crystal; system; method; remark; max. recoil KE of any C slab atom [eV]
(0001) graphite surface; one impact of a neutral 5 eV Ar atom, incident at 60° from the normal, on a line that passes 1.79 Å from C at the top and 1.37 Å from C at the top, slab at 0 K; r2SCAN molecular dynamics; "the total energy wasn't well conserved; one trajectory, not a mean"; 0.19